orthorhombic Mg8RhPd2 in #71 was studied in r2SCAN, where its states at the Fermi level equals 0.38 per eV per atom.